First-principles data

Q: What does ωB97X-D3(BJ) give for gaseous P(NCO)3⁻ (doublet, anion of: tris(isocyanato)phosphine)?
A: The length of the shortest bond between central P and ligand N is 1.687 Å, the max. central atom-ligand distance d(P-N) is 1.768 Å, the smallest N–P–N valence angle is 99 ° and the largest N–P–N bond angle is 102 °.

Q: What does PBE0-D3(BJ) give for gaseous P(NMe2)3?
A: The minimum P-N distance from the central atom to a ligand is 1.694 Å, the longest P–N coordination distance at the P center is 1.734 Å, the intrinsic atomic orbital (IAO) charge of the central P atom is 0.92 e and the Bader partial charge on the P centre is 2.10 e.